First-principles data

At the PBEsol level, a neutral O interstitial in RuIrO4 (Cmmm) (24-atom cell, from the pure elements) shows an energy of formation of 3.43 eV. According to r2SCAN, antimony substituting for tin (Sb_Sn) in tantalum tin selenide TaSnSe₂ (P-6m2) (1-in-9 replacement) (remark: doubtful) has a ΔE_sub of 0.21 eV.